(001) monoclinic FeNi2 surface [C2/m, #12], terminated by a half-occupied layer of Ni, with Fe beneath | DFT (r2SCAN) | perpendicular relaxation of the outermost nickel atoms away from the slab's central plane -0.17 Å
beta-V2O5, Mo-on-vanadium substitution, 2e Wyckoff site, (x, y, z) = (0.74, 0.25, 0.22) | r2SCAN+rVV10 with HSE06 band edges (remark: further charges may be stable) | number of unpaired spins in charge state +1 0.00 | number of unpaired spins in charge state 0 1
(10-11) rhombohedral TaNbC2 surface [R-3m, #166], terminated by a half-occupied layer of Nb, with C beneath | DFT (r2SCAN) | perpendicular relaxation of the outermost niobium atoms away from the slab's central plane -0.21 Å
monoclinic ZrTiO4 [P2/c, #13], N-on-O substitution, 4g (0.26, 0.44, 0.99) | r2SCAN with HSE06 band edges (remark: further charges may be stable) | zero-phonon line energy E_ZPL for capture of an electron by the defect with charge 0 3.19 eV | Franck-Condon shift dFC for capture of an electron by a center of charge 0 1.11 eV | mean phonon energy ħω for electron capture at q = 0 60 meV | lower bound on the Huang–Rhys factor S for electron capture in charge state 0 18.6 | classical ΔEb for nonradiative electron capture at charge 0 0.97 eV | luminescence peak if a centre of charge 0 captures an electron radiatively 2.08 eV
monoclinic Mg6SeS5 [C2/m, #12], Se on the S site, 4g (0, 0.33, 0) | r2SCAN with HSE06 band edges | number of unpaired spins in charge state +1 1 | number of unpaired spins in charge state 0 0.00
(011) orthorhombic PrYbSe3 surface [Cmcm, #63], Se-terminated, with Se, Se and Pr2Yb2 beneath | r2SCAN+rVV10 | perpendicular relaxation of the outermost selenium atoms away from the slab's central plane -0.23 Å
(110) tetragonal V5CrSi2 surface [P-4m2, #115], terminated by a half-occupied layer of Si, with 2 V beneath | DFT (r2SCAN) | perpendicular relaxation of the outermost silicon atoms away from the slab's central plane -0.13 Å
(010) monoclinic ScV2O6 surface [Cm, #8], ScV2O6-terminated, with ScV2O6 beneath | r2SCAN+U | mean in-plane tensile surface stress 1.1 N/m